formula; system; method; remark; total electron impact ionisation cross-section at 50 eV [Å²]; total electron impact ionisation cross-section at 70 eV [Å²]; total electron impact ionisation cross-section at 100 eV [Å²]; total electron impact ionisation cross-section at 200 eV [Å²]; total electron impact ionisation cross-section at 500 eV [Å²]; total electron impact ionisation cross-section at 1000 eV [Å²]
gaseous IrCp(CO)(NMe3); name: carbonyl(cyclopentadienyl)(trimethylamine)iridium; binary-encounter-Bethe (BEB) theory on G0W0 levels//ωB97X-D3(BJ); not checked against measurements; 34.8; 36.4; 35.2; 27.9; 16.3; 9.90
gaseous RhH(CO); name: carbonylhydridorhodium; binary-encounter-Bethe (BEB) theory on G0W0 levels//ωB97X-D3(BJ); not checked against measurements; 10.2; 10.8; 10.6; 8.75; 5.33; 3.28
gaseous GeMe2(tBu); name: (tert-butyl)dimethylgermanium; binary-encounter-Bethe (BEB) theory on G0W0 levels//ωB97X-D3(BJ); not checked against measurements; 21.9; 22.7; 21.6; 16.6; 9.51; 5.70
gaseous SiMe2(NMe2); name: (dimethylamido)dimethylsilicon; binary-encounter-Bethe (BEB) theory on G0W0 levels//ωB97X-D3(BJ); not checked against measurements; 18.2; 19.0; 18.1; 14.1; 8.08; 4.86
gaseous Ti(SH); name: (sulfanyl)titanium; binary-encounter-Bethe (BEB) theory on G0W0 levels//ωB97X-D3(BJ); not checked against measurements; 9.94; 9.90; 9.26; 7.04; 4.04; 2.43
gaseous Nb(OEt)3; name: triethoxoniobium; binary-encounter-Bethe (BEB) theory on G0W0 levels//ωB97X-D3(BJ); not checked against measurements; 28.2; 29.8; 29.0; 23.2; 13.7; 8.35
gaseous MnMe(CO)2; name: dicarbonyl(methyl)manganese; binary-encounter-Bethe (BEB) theory on G0W0 levels//ωB97X-D3(BJ); not checked against measurements; 12.6; 13.7; 13.7; 11.6; 7.20; 4.49
gaseous Te(iPr)2; name: diisopropyltellurium; binary-encounter-Bethe (BEB) theory on G0W0 levels//ωB97X-D3(BJ); not checked against measurements; 23.5; 24.0; 22.8; 17.4; 9.88; 5.91
gaseous HfClBr; name: bromochlorohafnium; binary-encounter-Bethe (BEB) theory on G0W0 levels//ωB97X-D3(BJ); "not checked against measurements; spin-contaminated"; 12.9; 12.9; 12.0; 9.03; 5.08; 3.03
gaseous BaCl; name: barium monochloride; binary-encounter-Bethe (BEB) theory on G0W0 levels//ωB97X-D3(BJ); "not checked against measurements; too low, as an outer core shell is left out"; 10.2; 9.47; 8.30; 5.75; 3.05; 1.78
gaseous Mg(NH2)(NEtMe); name: amido(ethylmethylamido)magnesium; binary-encounter-Bethe (BEB) theory on G0W0 levels//ωB97X-D3(BJ); not checked against measurements; 17.1; 17.8; 17.1; 13.3; 7.69; 4.63
gaseous ZnEt(NEt2); name: (diethylamido)(ethyl)zinc; binary-encounter-Bethe (BEB) theory on G0W0 levels//ωB97X-D3(BJ); not checked against measurements; 21.8; 23.2; 22.8; 18.7; 11.4; 7.06
gaseous MgBr; name: magnesium monobromide; binary-encounter-Bethe (BEB) theory on G0W0 levels//ωB97X-D3(BJ); not checked against measurements; 8.31; 7.95; 7.12; 5.03; 2.70; 1.58
gaseous MoCp(NH2)2; name: diamido(cyclopentadienyl)molybdenum; binary-encounter-Bethe (BEB) theory on G0W0 levels//ωB97X-D3(BJ); "not checked against measurements; a ground state's spin is unsure"; 24.2; 25.1; 24.2; 19.0; 11.1; 6.72
gaseous Si(iPr)3; name: triisopropylsilicon; binary-encounter-Bethe (BEB) theory on G0W0 levels//ωB97X-D3(BJ); not checked against measurements; 30.1; 31.3; 30.0; 23.2; 13.3; 8.00
gaseous Cu(acac)(py); name: (acetylacetonato)(pyridine)copper; binary-encounter-Bethe (BEB) theory on Hartree-Fock orbitals with an ωB97M-V threshold; "not checked against measurements; its ionization threshold is unsure"; 25.4; 28.0; 28.3; 24.1; 15.1; 9.46
gaseous W(CO)4(N2); name: tetracarbonyl(dinitrogen)tungsten; binary-encounter-Bethe (BEB) theory on G0W0 levels//ωB97X-D3(BJ); not checked against measurements; 19.6; 21.3; 21.3; 17.8; 10.9; 6.70
gaseous MnCp(CO)(N2); name: carbonyl(cyclopentadienyl)(dinitrogen)manganese; binary-encounter-Bethe (BEB) theory on Hartree-Fock orbitals with an ωB97M-V threshold; "not checked against measurements; a ground state's spin is unsure"; 16.5; 18.1; 18.3; 15.3; 9.47; 5.87
gaseous HfH2Cl; name: chlorodihydridohafnium; binary-encounter-Bethe (BEB) theory on G0W0 levels//ωB97X-D3(BJ); not checked against measurements; 9.42; 9.52; 8.93; 6.76; 3.84; 2.30
gaseous TaH; name: tantalum monohydride; binary-encounter-Bethe (BEB) theory on G0W0 levels//ωB97X-D3(BJ); "not checked against measurements; a ground state's spin is unsure"; 8.09; 7.79; 7.07; 5.18; 2.88; 1.71
gaseous Cu(vtms); name: (vinyltrimethylsilane)copper; binary-encounter-Bethe (BEB) theory on G0W0 levels//ωB97X-D3(BJ); not checked against measurements; 22.2; 23.2; 22.5; 18.2; 11.2; 6.95
gaseous YH(tBu)2; name: bis(tert-butyl)hydridoyttrium; binary-encounter-Bethe (BEB) theory on G0W0 levels//ωB97X-D3(BJ); not checked against measurements; 29.6; 30.6; 29.3; 22.6; 13.0; 7.82
gaseous Mo(OMe)3; name: trimethoxomolybdenum; binary-encounter-Bethe (BEB) theory on G0W0 levels//ωB97X-D3(BJ); not checked against measurements; 19.2; 20.6; 20.4; 16.6; 10.0; 6.12
gaseous Ir(C5Me5)(CO); name: carbonyl(pentamethylcyclopentadienyl)iridium; binary-encounter-Bethe (BEB) theory on G0W0 levels//ωB97X-D3(BJ); "not checked against measurements; a ground state's spin is unsure"; 35.9; 37.6; 36.4; 28.8; 16.9; 10.2